r²SCAN run on 4H-SiC (P63mc), C on Si's site next to N on C's site, 4H polytype, charge 0, Cs symmetry, local vibrational mode: the 2nd highest of 3, mostly of atoms other than the defect's C and N, in a phonon gap (remark: its lab check passed, but had no case like this) finished: ¹²C→¹³C isotope shift of the harmonic frequency for one C atom 1.57 Å from the defect's C = -11.5 cm⁻¹
r²SCAN run on A-type La2O3, pair made of an Al substitutional on La and a Ge substitutional on La (AlLa–GeLa), charge -1, C1 but nearly Cs symmetry, local vibrational mode: the 2nd highest of 4, mainly a stretch of O-Al (remark: its lab check passed, but had no case like this) finished: Δω_harm (¹⁶O → ¹⁸O at an O site 1.79 Å from the defect Al) = -17.9 cm⁻¹
r²SCAN run on zinc-blende GaAs (F-43m), N on As's site next to Si on As's site, charge -1, Cs symmetry, local vibrational mode: the highest of 6 finished: Δω_harm (¹⁴N → ¹⁵N at the defect N) = -14.6 cm⁻¹
r²SCAN run on 3C-GaP, pair made of a Si substitutional on Ga and a Te substitutional on P (SiGa–TeP), charge 0, C3v symmetry, local vibrational mode: the 2nd highest of 3, mostly of atoms other than the defect's Si, 2-fold degenerate, in a phonon gap (remark: its lab check passed, but had no case like this) finished: ²⁸Si→³⁰Si isotope shift of the harmonic frequency for the defect's Si atom = -0.5 cm⁻¹
r²SCAN run on wurtzite GaN (P6_3mc, hexagonal), pair made of a B substitutional on Ga and a Li substitutional on Ga (BGa–LiGa), charge -2, C1 symmetry, local vibrational mode: the 6th highest of 8 found about its light atoms, in a phonon gap (remark: its lab check passed, but had no case like this; further local modes may be missing) finished: Δω_harm (¹¹B→¹⁰B at defect B) = 3.2 cm⁻¹
r²SCAN run on α-quartz GeO2 (P3121), N on O's site next to P on Ge's site, charge 0, C1 symmetry, local vibrational mode: the 3rd highest of 7, shared by the defect's P and N, in a phonon gap (remark: its lab check passed, but had no case like this) finished: Δω_harm (¹⁴N → ¹⁵N at the defect N) = -8.3 cm⁻¹
r²SCAN run on cubic Y2O3 (Ia-3), N on O's site next to Si on Y's site, charge +3, C1 symmetry, local vibrational mode: the 4th highest of 5 (remark: its lab check passed, but had no case like this) finished: Δω_harm (¹⁴N → ¹⁵N at the defect N) = -0.6 cm⁻¹, ²⁸Si→³⁰Si isotope shift of the harmonic frequency for the defect's Si atom = -4.4 cm⁻¹
r²SCAN run on monoclinic ZrO2 (P2_1/c, monoclinic), pair made of a Cl substitutional on O and an interstitial H atom (Cl(O)–H(i)), charge -1, at a 3-fold site of O, C1 symmetry, local vibrational mode: the 3rd highest of 3 finished: Δω_harm (¹⁶O → ¹⁸O at an O site 2.31 Å from the defect H) = -2.1 cm⁻¹